Be interstitial in a-W2C, optimized from starting points in the largest free-volume pockets, avg. over sites | r²SCAN (remark: a learned potential made the glass) | magnetic moment of Be (at the easiest hop's saddle) 0 μB | distance from Be to its nearest atom (at the easiest hop's saddle) 1.88 Å
Zr (P63/mmc), Be on Zr's site | r²SCAN | magnetic moment of Be 0 μB | relaxation volume -14.4 Å³ | shortest Be-Zr distance 3.07 Å